Computed values

A neutral Se vacancy (site 2 of 2) in Y8Pt3PSe4 (space group R-3m, rhombohedral) (32-atom supercell) was studied in r²SCAN+SOC, where its density of states within about 0.4 eV of the Fermi level equals 0.614 states/eV per atom.